Simulation summary

| Compound | Symmetry | Method | Remark | Result |
|---|---|---|---|---|
| SrSiAs₂ | I4̄2d | HLE16 | - | hole conductivity effective mass (directional harmonic mean) 0.379 m_e |
| Al₄As₃Sb | Pmm2 | TASK | - | hole conductivity effective mass (directional harmonic mean) 0.365 m_e |
| NaLaSeS | C2/m | PBEsol+D3(BJ) | - | hole conductivity effective mass (directional harmonic mean) 0.790 m_e; formation energy referenced to the R3̄m phases of NaLaSe₂ and NaLaS₂ 4.167 meV/atom |
| K₂AuH₅ | I4mm | PBEsol+SOC | - | hole conductivity effective mass (directional harmonic mean) 2.046 m_e |
| SnHf₂SiO₈ | Immm | r²SCAN | - | hole conductivity effective mass (directional harmonic mean) 1.598 m_e; shear modulus (VRH average) 110.9 GPa; polycrystalline Young's modulus (Hill) 287.5 GPa; VRH Poisson's ratio 0.297; polycrystalline longitudinal sound velocity 6.988 km/s |
| BaMgSO | Cmcm | AM05 | - | hole conductivity effective mass (directional harmonic mean) 0.770 m_e |
| Sn₄GeS₅ | I4 | SOGGA11 | doubtful | hole conductivity effective mass (directional harmonic mean) 0.152 m_e |
| SrThF₆ | Fm3̄m | optB86b-vdW | doubtful | hole conductivity effective mass (directional harmonic mean) 1.874 m_e |
| Ca3AlGaAs4 | C2 | GGA-PBEsol | - | hole conductivity effective mass (directional harmonic mean) 0.213 m_e; shear modulus (VRH average) 30.75 GPa; polycrystalline Young's modulus (Hill) 77.13 GPa; Γ-point frequency of the computational cell's topmost phonon branch 341.9 cm⁻¹; formation energy referenced to the C2/c phases of Ca₃Al₂As₄ and Ca₃Ga₂As₄ 0.236 meV/atom; VRH Poisson's ratio 0.254 |
| Rb₃I₂Cl | Cmcm | r²SCAN+rVV10 | - | hole conductivity effective mass (directional harmonic mean) 1.355 m_e; formation energy referenced to the P63/mmc phases of RbI and RbCl 20.40 meV/atom |
| Rb₂ThCl₄IBr | Cm | MS0 | doubtful | hole conductivity effective mass (directional harmonic mean) 4.915 m_e |
| KRbSrCd₂S₄ | Cm | r²SCAN+D3(BJ)-ATM | doubtful | hole conductivity effective mass (directional harmonic mean) 1.123 m_e |
| LuInS2 | P63/mmc | r²SCAN | - | hole conductivity effective mass (directional harmonic mean) 0.309 m_e |
| BeZn₂CdTe₄ | P4̄2m | r²SCAN | - | hole conductivity effective mass (directional harmonic mean) 0.269 m_e |
| ScSeF | P6₃/mmc | GGA-PBEsol | - | hole conductivity effective mass (directional harmonic mean) 0.430 m_e; shear modulus (VRH average) 53.72 GPa; polycrystalline Young's modulus (Hill) 138.4 GPa; C11 187.6 GPa; C12 108.0 GPa |
| Mg₄ZnO₅ | I4/mmm | r²SCAN | - | hole conductivity effective mass (directional harmonic mean) 0.844 m_e |
| BaCaPdO₄ | P2/m | r²SCAN+D3(BJ)-ATM | doubtful | hole conductivity effective mass (directional harmonic mean) 1.305 m_e |
| BeLi₂Br₄ | I4̄2m | HSE | doubtful | hole conductivity effective mass (directional harmonic mean) 2.420 m_e |
| BiSb₅WO₁₂ | P1 | GGA-PBEsol | - | hole conductivity effective mass (directional harmonic mean) 1.036 m_e; shear modulus (VRH average) 21.02 GPa; polycrystalline Young's modulus (Hill) 53.41 GPa; Γ-point frequency of the computational cell's topmost phonon branch 836.3 cm⁻¹; formation energy referenced to the R3̄ phases of Bi₆WO₁₂ and Sb₆WO₁₂ -1.566 meV/atom; VRH Poisson's ratio 0.271 |
| Cs₃RbPd₂Te₂Se₂ | P1 | r²SCAN | - | hole conductivity effective mass (directional harmonic mean) 1.327 m_e; Γ-point frequency of the computational cell's topmost phonon branch 210.1 cm⁻¹; formation energy referenced to the C2 phases of Cs₃RbPd₂Te₄ and Cs₃RbPd₂Se₄ 14.67 meV/atom |
| InGaAl₂Sb₄ | Pmm2 | rev-vdW-DF2 | - | hole conductivity effective mass (directional harmonic mean) 0.085 m_e |
| CaInAsO | P63mc | r²SCAN | - | hole conductivity effective mass (directional harmonic mean) 0.246 m_e |
| BaCd₂C₃N₆ | C2/m | GGA-PBEsol | - | hole conductivity effective mass (directional harmonic mean) 0.918 m_e; shear modulus (VRH average) 19.96 GPa; polycrystalline Young's modulus (Hill) 55.15 GPa; Γ-point frequency of the computational cell's topmost phonon branch 2040 cm⁻¹; formation energy referenced to the R3̄m phases of CdCN₂ and BaCN₂ 8.817 meV/atom; VRH Poisson's ratio 0.382 |
| BaCaBiTaO₆ | Cm | GGA-PBEsol | - | hole conductivity effective mass (directional harmonic mean) 0.594 m_e |